{"compound": "MgSc3Fe2", "space_group": "P4/mmm", "method": "DFT (PBEsol)", "volume per atom [Å³ per atom]": 17.3}
{"compound": "LaLuV2O8", "space_group": "I-4m2", "method": "r2SCAN meta-GGA", "volume per atom [Å³ per atom]": 14.0}
{"compound": "HfScB4", "space_group": "P6/mmm", "system": "(2,2) superlattice", "method": "DFT (PBEsol)", "volume per atom [Å³ per atom]": 9.8}
{"compound": "AgGa3P2Se2", "space_group": "P-4m2", "method": "DFT-LDA", "volume per atom [Å³ per atom]": 21.5}